{"compound": "GaAl4P5", "space_group": "I-4, No. 82", "method": "PBE", "remark": "doubtful", "effective mass of electrons [m_e]": 0.34}
{"compound": "SrEuGe4", "space_group": "I-4m2", "method": "PET-OMat-S (machine-learned potential)", "bulk elastic modulus [GPa]": 44}